Mn5Si3-type Zr5Si3: theory against experiment

### Young's modulus
| source | value | notes |
|---|---|---|
| DFT-PBE | 203 GPa | calculated |
| DFT-PBEsol | 219 GPa | calculated |
| DFT-r2SCAN | 217 GPa | calculated |
| DFT (LDA) | 223 GPa | calculated |
| expt. | 220 GPa | - |